cubic In₄N₃P [P4̄3m, no. 215]; r2SCAN; B0 113 GPa